Simulation summary

At the DFT (r2SCAN) level, monoclinic LiSrBiMoO$_6$ (space group No. 4) shows an electron polaron level depth (E$_{CBM}$ − ε$_{pol}$) of 1.44 eV, an electron self-trapping energy of 0.54 eV and a self-trapping energy E$_{ST}$ of an electron polaron on a metal or metalloid atom of 0.54 eV.
According to DFT (r2SCAN), Na2MoO4 (space group Fd-3m) has an electron polaron level depth (E$_{CBM}$ − ε$_{pol}$) of 2.05 eV, an electron self-trapping energy of 0.93 eV and an energy level below the CBM of an electron self-trapped on Mo of 2.05 eV.
According to DFT (r2SCAN), majindeite (Mg$_2$Mo$_3$O$_8$) has an electron polaron level depth (E$_{CBM}$ − ε$_{pol}$) of 0.93 eV and an electron self-trapping energy of 0.42 eV.
According to DFT (r2SCAN), Li7AlNb2O10 (space group P1) has an electron polaron level depth (E$_{CBM}$ − ε$_{pol}$) of 2.25 eV, an electron self-trapping energy of 1.01 eV and an energy level below the CBM of an electron self-trapped on Nb of 2.25 eV.
According to DFT (r2SCAN), tetragonal HfGeO$_4$ (space group No. 141) has an electron polaron level depth (E$_{CBM}$ − ε$_{pol}$) of 2.35 eV, an electron self-trapping energy of 0.37 eV and a self-trapping energy E$_{ST}$ of an electron polaron on a metal or metalloid atom of 0.37 eV.
At the DFT (r2SCAN) level, monoclinic SnWO$_4$ (space group No. 14) shows an electron polaron level depth (E$_{CBM}$ − ε$_{pol}$) of 1.37 eV, an electron self-trapping energy of 0.47 eV and a self-trapping energy E$_{ST}$ of an electron polaron on a metal or metalloid atom of 0.47 eV.
At the DFT (r2SCAN) level, MgWO4·H2O (space group P21/c) shows an electron polaron level depth (E$_{CBM}$ − ε$_{pol}$) of 2.64 eV, an electron self-trapping energy of 1.22 eV and an energy level below the CBM of an electron self-trapped on W of 2.64 eV.
At the DFT (r2SCAN) level, trigonal Ca$_2$Hf$_7$O$_{16}$ (space group No. 162) shows an electron polaron level depth (E$_{CBM}$ − ε$_{pol}$) of 1.94 eV, an electron self-trapping energy of 0.51 eV and an energy level below the CBM of an electron self-trapped on Hf of 1.94 eV.
At the DFT (r2SCAN) level, NaCaBiMoO6 (space group P21, #4) shows an electron polaron level depth (E$_{CBM}$ − ε$_{pol}$) of 2.20 eV, an electron self-trapping energy of 1.06 eV and a self-trapping energy E$_{ST}$ of an electron polaron on a metal or metalloid atom of 1.06 eV.
According to DFT (r2SCAN), X2-Sc2SiO5 (space group C2/c) has an electron polaron level depth (E$_{CBM}$ − ε$_{pol}$) of 1.72 eV, an electron self-trapping energy of 0.63 eV and an energy level below the CBM of an electron self-trapped on Sc of 1.72 eV.
According to DFT (r2SCAN), Mg2WO5 (space group Cmcm) has an electron polaron level depth (E$_{CBM}$ − ε$_{pol}$) of 1.19 eV, an electron self-trapping energy of 0.38 eV and an energy level below the CBM of an electron self-trapped on W of 1.19 eV.
According to DFT (r2SCAN), Li8TaNb7O24 (space group R3) has an electron polaron level depth (E$_{CBM}$ − ε$_{pol}$) of 1.06 eV, an electron self-trapping energy of 0.40 eV and an energy level below the CBM of an electron self-trapped on Nb of 1.06 eV.